DFT results

scalar-relativistic MP2 gives an isolated system of one neutral fluorine atom and one neutral thallium atom (lowest electronic state found, relative to the separate atoms) (remark: not checked against measurements) an interaction energy (0.6 Å apart) of 630.5 eV, an interaction energy (0.7 Å apart) of 367.4 eV and an interaction energy (0.8 Å apart) of 222.1 eV.
HSE06 on r2SCAN+rVV10 geometries predicts that Hf-doped rocksalt Al0.67Sc0.33N with Hf on 6.25% of cation sites and charge-compensating cation vacancies on 2.08% (stress-free, one quasi-random Al28Sc16Hf3N48 cell) (remark: not checked against measurements) has a highest filled level relative to the wurtzite phase's (aligned at the anions) of 0.36 eV and a lowest empty level relative to the wurtzite phase's (aligned at the anions) of -1.32 eV.
r2SCAN meta-GGA predicts that tin at the coincidence-lattice interface of molybdenum (110) with the (0001) face of β-phase Si3N4 (one solute atom per 1.05 nm², matched at 15:2 surface cells, rotated by 19.5°, Si3N4 strained by 3.6% and 1.5%) (remark: not checked against measurements; an idealized interface, with no sites tried inside the Si3N4; the fracture surfaces are metastable; includes a transfer of charge that parted faces wouldn't have) has a free-surface segregation energy from a substitutional site in bulk Mo (negative if bound) (solute on the Si3N4 fracture surface) of -1.39 eV.
r2SCAN-D4//PBE0-D3(BJ) gives the gas-phase reaction Zr(nBu)(NMe2)3 → ZrH(NMe2)3 + C4H8 (C4H8: 1-butene) (remark: not checked against measurements) an activation enthalpy at 298 K (one step) of 119.3 kJ/mol.
LAK on r2SCAN geometries predicts that an O atom (bonded to 2 In and 1 Zn at 1.94 to 2.17 Å) in amorphous InGaZnO4 (defect-free, quenched sample 1) (remark: such values missed their lab check; a learned potential made the glass) has a quadrupole coupling C_Q of ¹⁷O of 4.28 MHz.
r2SCAN with semicore states predicts that a Ga atom (bonded to 4 O at 1.82 to 1.92 Å) in a-In-Ga-O (cation ratio In:Ga = 3:1) (defect-free, quenched sample 1) (remark: such values missed their lab check; a learned potential made the glass) has a quadrupole coupling C_Q of ⁷¹Ga of 19.0 MHz.
PBE0-D3(BJ)/SMD//B3LYP-D4 predicts that aqueous In-O scission with H3PO4 as the etching species (In(OH)F(H2O)-OIn(OH)2(H2O) cluster for In2O3) (3 further explicit waters, etchant at 1 mol/L, a path on which the metal first binds the new group) (remark: this method missed its lab check; includes the metal's uptake of water; the metal may hold too few waters; forms with a further bridge, which can be much lower, were left out) has a Gibbs energy of the reactant complex relative to the separated reactants (25 °C) of -81.1 kJ/mol, a Gibbs energy of the first transition state relative to the separated reactants (In-O forms, 25 °C) of -66.9 kJ/mol, a Gibbs energy of the intermediate relative to the separated reactants (with the bond whole and a new group other than water on the metal, 25 °C) of -102.3 kJ/mol, a Gibbs energy of the second transition state relative to the separated reactants (In-O breaks, 25 °C) of -64.3 kJ/mol and a Gibbs energy of the product complex relative to the separated reactants (25 °C) of -77.7 kJ/mol.
PBEsol on r2SCAN geometries gives magnesium diffusion by exchange with a vacancy in cubic Co1 Si2 (No. 225) (on Si's site, paired with a vacancy of Si) (remark: the same calculation in r2SCAN missed its lab check; an upper bound) an activation energy of diffusion at a fixed vacancy concentration of 1.46 eV.
rev-vdW-DF2 predicts that the reaction Al(CH3CH(CH2)CH3)Cl* → AlCl* + CH3CH(CH2)CH3* on Al/Ir-terminated IrAl(110) has a Al-C distance in the transition state (breaking bond) of 2.75 Å, a magnitude of the transition state's imaginary frequency (rigid slab) of 139 cm-1, a net Bader charge on the adsorbate in the transition state of 0.54 e and a zero-point correction to the forward barrier of -0.09 eV.
ωB97M-V/C-PCM//B3LYP-D4 predicts that the aqueous oxidation of the Ge-Si bond of GeH-Si at a corner of a ten-atom cage cut from silicon and capped with H, as on a (111) face, with Si elsewhere (a cluster model of SiGe) by peracetic acid (3 further explicit waters, etchant at 1 mol/L, multistep oxidation) (remark: this method missed its lab check; the change with temperature is unreliable; ωB97M-V's barriers for Ge and SiGe are far above those from measured etch rates) has a log10 of the Eyring rate per bond in s⁻¹ (80 °C, 1 mol/L of etchant) of -7.9.
scalar-relativistic Hartree-Fock predicts that an isolated system of one neutral fluorine atom and one neutral sodium atom (lowest electronic state found, head-on collision, by centre-of-mass energy) (remark: not checked against measurements) has a distance of closest approach (at 1000 eV) of 0.3063 Å and a distance of closest approach (at 3000 eV) of 0.1752 Å.
r2SCAN+rVV10 gives Cl on S's site in 3R-MoS2 (R3m) (on the 3a site with 3 Mo neighbours at a mean 2.40 Å) (remark: this charge state isn't settled) a Bader charge of the Cl atom (defect charge -1) of -0.58 e.
scalar-relativistic PBE0 predicts that an isolated pair of neutral Li and Mo atoms (lowest electronic state found, head-on collision, by centre-of-mass energy) (remark: not checked against measurements) has a distance of closest approach (at 1 eV) of 1.892 Å, a distance of closest approach (at 3 eV) of 1.641 Å, a distance of closest approach (at 10 eV) of 1.247 Å, a distance of closest approach (at 30 eV) of 0.979 Å, a distance of closest approach (at 100 eV) of 0.712 Å and a distance of closest approach (at 300 eV) of 0.501 Å.
RPBE ΔSCF on r2SCAN+rVV10 geometries gives a Cl atom (in Cl3Si; bonded to Si; one of 2 alike) of reacted SiCl4 (split into Cl3Si (on Cu) and Cl (on Cu)) on adsorbate-free Cu(111) (coverage 1.14 per nm²) (remark: not checked against measurements; other products may be lower) a core-level Cl 2p3/2 binding-energy shift (relative to Cl bonded to Si in gaseous SiCl4, after adding the adsorbate-free surface's work function) of -3.00 eV.
r2SCAN+rVV10 predicts that the reaction [CO2]H* + RuO4 → [CO2]ORuO2(OH)* at a full inhibitor layer of HCOOH (bound by HCOOH + NH2* → CHO2* + NH3; 4.3 per nm²) on amorphous Si3N4 film surface with NH2 and NH site densities of 4.3 and 4.3 nm⁻², respectively (1.16 nm² cell) (remark: one patch of a glass that a learned potential made; the slab has a lower form) has a Bader charge of the reacting C atom at the transition state of 1.68 e and a Bader charge of the reacting H atom at the transition state of 0.33 e.
r2SCAN meta-GGA predicts that fluorine at the nitrogen position next to a gallium vacancy (FN–VGa) in Ga1 N1 (charge -1) has a Bader charge of N (mean over 2 atoms 3.9 Å from the defect's centre) of -1.61 e and a Bader charge of Ga (mean over 2 atoms 4.1 Å from the defect's centre) of 1.61 e.